Simulation summary

[a study of an altermagnet's splitting in HSE06 (with r2SCAN+U's k-mesh correction)] FeO in P42/mmc (remark: from a coarse k-mesh): mean altermagnetic spin-splitting energy calculated with the HSE06 hybrid functional = 0.904 eV
[DFT-r2SCAN] RbCo2Ni2As2 in R-3m: V/N = 17.6 Å³/atom
[DFT-r2SCAN] SrCaSn in Pnma: calculated density = 3.90 g/cc, signed distance to the hull of all other phases (positive above) = -48 meV/atom, cohesive energy per atom = 3.19 eV atom⁻¹
[r2SCAN+U] NaMnSbO4 in P4/nmm: V/N = 12.9 Å³/atom
[r2SCAN+U] PdCrCl6 in C2: V/N = 24.1 Å³/atom
[DFT-PBE] Mg2Ta2Ru3Pt in P4_2/mcm: net spin moment = 0.00 μB/atom
[r2SCAN+rVV10] Mn2Ni5Pd in I4/mmm: computed band-gap energy = 0.00 eV
[r2SCAN+U+rVV10] TlFeCl4 in I4_1/a: calculated density = 3.90 g/cc, signed distance to the hull of all other phases (positive above) = 5 meV/atom
[PBE0] SrCaSi2N4 in Pc: Eg (PBE0) = 5.56 eV
[r2SCAN+U] Sr2Ni3F12 in R-3: formation energy = -2.80 eV atom⁻¹
[DFT-r2SCAN] Y5FeSb3 in P6_3/mcm: calculated density = 6.25 g/cc, signed distance to the hull of all other phases (positive above) = 155 meV/atom, cohesive energy per atom = 4.47 eV atom⁻¹, Fermi-level density of states = 0.58 per eV per atom
[DFT-PBEsol] La13Sm3Mg4Cu4 in R3m: Hubbard-I f-to-conduction-band excitation energy = 5.5 eV
[DFT-r2SCAN] Th2Pd2Sn in P4/mbm: net spin moment = 0.00 μB/atom
[r2SCAN+rVV10] NbVO3(OH) in Cc: signed distance to the hull of all other phases (positive above) = 54 meV/atom, Fermi-level density of states = 0.10 per eV per atom
[DFT-HSE06] K2CuP in Cmcm: computed minimum vertical gap between the valence and conduction bands = 1.99 eV
[PBE0] CsPbF3 (caesium lead fluoride) in R3c: formation energy = -2.58 eV atom⁻¹
[DFT-PBE] MnCo2 in Fd-3m: V/N = 12.2 Å³/atom
[DFT-r2SCAN] ordered Cs1.5Li1.5As in P-3m1: V/N = 35.6 Å³/atom
[r2SCAN+U] InVO3 in R3c: calculated density = 6.26 g/cc, signed distance to the hull of all other phases (positive above) = 46 meV/atom
[DFT-HSE06] AgCd2AlTe4 in I-42m: computed minimum vertical gap between the valence and conduction bands = 1.76 eV, calculated density = 5.43 g/cc, signed distance to the hull of all other phases (positive above) = 0 meV/atom
[an independent-particle absorption spectrum (r2SCAN+rVV10, shifted to G0W0's gap)] orthorhombic SrSnO3 in Pnma, gap: G0W0, wavelength: 589, thickness: 500: computed optical absorption edge minus bandgap = 0.52 eV, RI at 589 nm = 1.92, 589 nm birefringence = 0.011
[r2SCAN+rVV10] LiCaSb in Pnma: calculated density = 3.86 g/cc, signed distance to the hull of all other phases (positive above) = -89 meV/atom, cohesive energy per atom = 3.32 eV atom⁻¹
[r2SCAN+U] Cu3Fe4ThO12 in Im-3: V/N = 10.3 Å³/atom
[DFT-r2SCAN] BaRhSnF in P4/nmm: V/N = 23.3 Å³/atom